Computed values

HfTi4Se10 in P-3m1, +1.6% biaxial strain in the (0001) plane, other dimensions held by PBE+D3(BJ) -> total energy per atom referenced to zero strain 3.952 meV atom⁻¹, average in-plane stress (σ<sub>xx</sub> + σ<sub>yy</sub>)/2 (tensile > 0) 2.163 GPa